{"formula": "amorphous Nb2O5", "case": "one H2O molecule, at one cell's bottleneck, in a ring of 5 Nb and 5 O atoms, centred 1.65 Å from the nearest atom of the undisturbed glass, closest contact H to O 2.17 Å, at the transition state", "xc": "r2SCAN+rVV10", "remark": "a learned potential made the glass; bonds of the glass change; for the intact gas, which may also react with the glass; one of the path's saddles is unconfirmed, so the barrier may be too low; a lower path may be missing", "guest harm. vib. freq. (highest, glass fixed) [cm⁻¹]": 3680, "rigid-host harmonic frequency ω of guest mode 2 (in descending order of frequency) [cm⁻¹]": 3620, "rigid-host harmonic frequency ω of guest mode 3 (in descending order of frequency) [cm⁻¹]": 1560, "guest harm. vib. freq. (4th highest, glass fixed) [cm⁻¹]": 690, "guest harm. vib. freq. (5th highest, glass fixed) [cm⁻¹]": 520, "guest harm. vib. freq. (6th highest, glass fixed) [cm⁻¹]": 410}
{"formula": "amorphous TiSi2O6", "case": "one Cl2 molecule, at one cell's bottleneck, in a ring of 4 Ti, 5 Si and 9 O atoms, centred 2.2 Å from the nearest atom of the undisturbed glass, closest contact Cl to O 2.61 Å, at the transition state", "xc": "r2SCAN+rVV10", "remark": "a learned potential made the glass; bonds of the glass change; for the intact gas, which may also react with the glass; counted from a lower form of the glass; a lower path may be missing", "guest harm. vib. freq. (highest, glass fixed) [cm⁻¹]": 580, "rigid-host harmonic frequency ω of guest mode 2 (in descending order of frequency) [cm⁻¹]": 260, "rigid-host harmonic frequency ω of guest mode 3 (in descending order of frequency) [cm⁻¹]": 190, "guest harm. vib. freq. (4th highest, glass fixed) [cm⁻¹]": 180, "guest harm. vib. freq. (5th highest, glass fixed) [cm⁻¹]": 80}
{"formula": "Y2Si2O7 glass", "case": "one Kr atom, at rest in the deepest energy well of a single cell, centered 2.5 Å from the closest atom of the undisturbed matrix, with a closest contact of 2.76 Å between Kr and O", "xc": "r2SCAN+rVV10", "remark": "a learned potential made the glass", "guest harm. vib. freq. (highest, glass fixed) [cm⁻¹]": 150, "rigid-host harmonic frequency ω of guest mode 2 (in descending order of frequency) [cm⁻¹]": 130, "rigid-host harmonic frequency ω of guest mode 3 (in descending order of frequency) [cm⁻¹]": 70}
{"formula": "Ta2O5 glass", "case": "one He atom, at one cell's bottleneck, in a ring of 6 Ta and 6 O atoms, centred 1.73 Å from the nearest atom of the undisturbed glass, closest contact He to O 2.09 Å, at the transition state", "xc": "r2SCAN+rVV10", "remark": "a learned potential made the glass", "guest harm. vib. freq. (highest, glass fixed) [cm⁻¹]": 670, "rigid-host harmonic frequency ω of guest mode 2 (in descending order of frequency) [cm⁻¹]": 340}
{"formula": "amorphous LaAlO3", "case": "one Ar atom, at one cell's bottleneck, in a ring of 1 Al, 3 La and 4 O atoms, centred 1.14 Å from the nearest atom of the undisturbed glass, closest contact Ar to O 2.52 Å, at the transition state", "xc": "r2SCAN+rVV10", "remark": "a learned potential made the glass; bonds of the glass change", "guest harm. vib. freq. (highest, glass fixed) [cm⁻¹]": 300, "rigid-host harmonic frequency ω of guest mode 2 (in descending order of frequency) [cm⁻¹]": 190}
{"formula": "amorphous MgSiO3", "case": "one H2O molecule, at one cell's bottleneck, in a ring of 1 Mg, 5 Si and 6 O atoms, centred 1.23 Å from the nearest atom of the undisturbed glass, closest contact H to O 1.51 Å, at the transition state", "xc": "r2SCAN+rVV10", "remark": "a learned potential made the glass; bonds of the glass change; for the intact gas, which may also react with the glass; one of the path's saddles is unconfirmed, so the barrier may be too low; a lower path may be missing", "guest harm. vib. freq. (highest, glass fixed) [cm⁻¹]": 3500, "rigid-host harmonic frequency ω of guest mode 2 (in descending order of frequency) [cm⁻¹]": 2810, "rigid-host harmonic frequency ω of guest mode 3 (in descending order of frequency) [cm⁻¹]": 1550, "guest harm. vib. freq. (4th highest, glass fixed) [cm⁻¹]": 1050, "guest harm. vib. freq. (5th highest, glass fixed) [cm⁻¹]": 980, "guest harm. vib. freq. (6th highest, glass fixed) [cm⁻¹]": 500}
{"formula": "HfAl2O5 glass", "case": "one Ne atom, at the saddle point of the hop through one cell's limiting aperture, centered 1.75 Å from the closest atom of the undeformed glass, nearest contact Ne–Al 2.02 Å", "xc": "r2SCAN+rVV10", "remark": "a learned potential made the glass; bonds of the glass change; what the saddle joins is unconfirmed; the barrier is only a lower bound for its path", "guest harm. vib. freq. (highest, glass fixed) [cm⁻¹]": 480, "rigid-host harmonic frequency ω of guest mode 2 (in descending order of frequency) [cm⁻¹]": 300}
{"formula": "amorphous Hf2Si2O5N2", "case": "one N2 molecule, at one cell's bottleneck, centred 1.81 Å from the nearest atom of the undisturbed glass, closest contact N to Hf 2.11 Å, at the transition state", "xc": "r2SCAN+rVV10", "remark": "a learned potential made the glass; bonds of the glass change; for the intact gas, which may also react with the glass", "guest harm. vib. freq. (highest, glass fixed) [cm⁻¹]": 2400, "rigid-host harmonic frequency ω of guest mode 2 (in descending order of frequency) [cm⁻¹]": 540, "rigid-host harmonic frequency ω of guest mode 3 (in descending order of frequency) [cm⁻¹]": 360, "guest harm. vib. freq. (4th highest, glass fixed) [cm⁻¹]": 330, "guest harm. vib. freq. (5th highest, glass fixed) [cm⁻¹]": 250}
{"formula": "amorphous SiBCN with 8% H (modelled as Si28B24N54C8H10)", "case": "one Xe atom, at one cell's lowest site, centred 2.68 Å from the nearest atom of the undisturbed glass, closest contact Xe to H 2.74 Å, at rest", "xc": "r2SCAN+rVV10", "remark": "the glass is a bond-switching model; bonds of the glass change; counted from a lower form of the glass", "guest harm. vib. freq. (highest, glass fixed) [cm⁻¹]": 120, "rigid-host harmonic frequency ω of guest mode 2 (in descending order of frequency) [cm⁻¹]": 90, "rigid-host harmonic frequency ω of guest mode 3 (in descending order of frequency) [cm⁻¹]": 50}